First-principles data

crystal  symmetry  functional  remark  result
orthorhombic BaSrMnSe3  Pnma, No. 62  r²SCAN  -  average manganese spin moment with its induced spin polarisation included 4.92 μ_B
triclinic C5H5CoN5O3  P-1, No. 2  r2SCAN+rVV10  -  average cobalt spin moment with its induced spin polarisation included 3 μ_B
monoclinic CuCrO2  C2/m, No. 12  r2SCAN+U  -  average chromium spin moment with its induced spin polarisation included 3 μ_B
cubic Cs4CaMn3Cl12  Im-3m, No. 229  r2SCAN+U+rVV10  -  average manganese spin moment with its induced spin polarisation included 5 μ_B
orthorhombic BaNd2NiO5  Immm, No. 71  r²SCAN  -  average nickel spin moment with its induced spin polarisation included 1.91 μ_B
orthorhombic BaDy2CuO5  Pnma, No. 62  r2SCAN+U  -  average copper spin moment with its induced spin polarisation included 1 μ_B
trigonal PbGd2Br2  P-3m1, No. 164  r2SCAN+rVV10  -  average gadolinium spin moment with its induced spin polarisation included 7 μ_B
cubic Ca4Ru6O19  I23, No. 197  r²SCAN  -  average ruthenium spin moment with its induced spin polarisation included 2.42 μ_B
orthorhombic Ba2CoTaO6  Immm, No. 71  r²SCAN  -  average cobalt spin moment with its induced spin polarisation included 3.92 μ_B
triclinic NaLi2CoF6  P1, No. 1  r2SCAN+U  -  average cobalt spin moment with its induced spin polarisation included 4 μ_B
cubic Sr2FeSbO6  Fm-3m, No. 225  r²SCAN  -  average iron spin moment with its induced spin polarisation included 4.91 μ_B
Sr4CaFe2O6S2  P-4m2  r²SCAN  -  average iron spin moment with its induced spin polarisation included 4.9 μ_B
K3CoO3  P63/m  r2SCAN+U  -  average cobalt spin moment with its induced spin polarisation included 4 μ_B
trigonal NaNiFeF6  P-31c, No. 163  r2SCAN+U  -  average nickel spin moment with its induced spin polarisation included 2 μ_B; average iron spin moment with its induced spin polarisation included 5 μ_B
Cu2NiAsO6  C2/c  r2SCAN+U  -  average copper spin moment with its induced spin polarisation included 1 μ_B; average nickel spin moment with its induced spin polarisation included 1 μ_B
rhombohedral TlNi(BO3)2  R-3, No. 148  r2SCAN+U  -  average nickel spin moment with its induced spin polarisation included 1 μ_B
monoclinic Li4PbMnO6  C2, No. 5  r2SCAN+U  -  average manganese spin moment with its induced spin polarisation included 3 μ_B
monoclinic Na2AgF4  P21/c, No. 14  r²SCAN  -  average silver spin moment with its induced spin polarisation included 1 μ_B
orthorhombic TmCoSi  Pnma, No. 62  r²SCAN  With all its spins parallel, the crystal lies 23 meV per spin above this order in r2SCAN, which is far less than in the model. So its spins don't follow the model, and none of these values can be relied on  average cobalt spin moment with its induced spin polarisation included 0.66 μ_B
trigonal BaMgRu2O8  P-3, No. 147  r²SCAN  -  average ruthenium spin moment with its induced spin polarisation included 2 μ_B
rhombohedral Gd6WO12  R-3, No. 148  r²SCAN  -  average gadolinium spin moment with its induced spin polarisation included 7 μ_B
tetragonal K3IrO4  I4/mmm, No. 139  r²SCAN  -  average iridium spin moment with its induced spin polarisation included 2 μ_B
rhombohedral Sr3Rh2O9  R-3c, No. 167  r²SCAN  -  average rhodium spin moment with its induced spin polarisation included 2.63 μ_B
cubic double perovskite Ba2CaReO6  -  r²SCAN  -  average rhenium spin moment with its induced spin polarisation included 0.99 μ_B